Computed values

r2SCAN+SOC predicts that MgAg2Cu (space group I4/mmm) (biaxial ε∥ = -1.2%, (110) plane) has a V/N of 15.8 Å³ per atom. MACE-MPA-0 (machine-learned potential) predicts that infinite-layer SrCuO2 (uniaxially strained by +1.2% along [110]) has an energy difference ΔE with respect to the unstrained lattice of 1.472 meV/atom and a longitudinal stress in uniaxial tension (+) or compression (−) of 2.883 GPa. DFT-PBEsol gives VFe3 (space group Pm-3m) (remark: doubtful) a V/N of 10.7 Å³ per atom. MACE-MPA-0 (machine-learned potential) predicts that Y2Cu3Ga (space group Cm) has an E_f of -0.39 eV atom⁻¹. DFT-PBEsol predicts that Cs2Y2S3Te (space group P3m1) (-4.5% biaxial strain in the (0001) plane) has an energy difference ΔE with respect to the unstrained lattice of 33.78 meV/atom and a mean in-plane stress σ∥ (positive = tensile) of -4.264 GPa. vdW-DF2 gives WZn2Ga (space group P4/mmm) (remark: without LO-TO splitting) a top zone-centre optical mode of 192 cm-1. rev-vdW-DF2 gives Y3Zr (space group Pm-3m) an E_f of 0.10 eV atom⁻¹. DFT-r2SCAN gives InAl2PAs2 (space group P3m1) (uniaxially strained by +1% along [0001]) (remark: without LO-TO splitting) a top zone-centre optical mode of 416 cm-1.